First-principles data

Formula	Case	Theory	Remark	Result
slab of Si(110) whose top-layer atoms are each capped with one H	etch step (*Si)SiF3 + HF(g) → *SiH + SiF4(g) (HF breaking the last Si-Si back bond; once the site has reacted with 2 HF), cell area 1.25 nm²	RPBE//r2SCAN+rVV10	not checked against measurements	ΔE$_{ads}$ prior to reaction (< 0 when bound) -0.03 eV
low-cristobalite SiO$_2$(101) surface with 4.9 F per 100 Å²	etch step (*O)2SiF2 + CHF3(g) → (*O)SiF3 + *OCHF2 (CHF3 breaking the Si-O back bond; once the site has reacted with 1 HF), cell area 1.63 nm²	HSE06-D3(BJ)//r2SCAN+rVV10 with a ωB97M-V cluster correction	not checked against measurements	ΔE$_{ads}$ prior to reaction (< 0 when bound) -0.20 eV; energy of reaction (infinitely separated reactants to product) 0.20 eV
Si(001)-(2×1) with all other surface sites capped by H	reaction GeCl4(g) → GeCl3* + Cl* (dissociative adsorption; GeCl3 goes to the Si atom and Cl to the Ge atom) at neighbouring atoms of two dimers in one row (bare Si and bare Ge), 2.36 nm² supercell	rev-vdW-DF2//r2SCAN+rVV10	not checked against measurements	adsorption energy of the reactant before it reacts (negative values mean binding) -0.41 eV; E$_{rxn}$ (product vs. separated reactants) -2.83 eV; energy of reaction from isolated reactants to product, at the best site identified -3.16 eV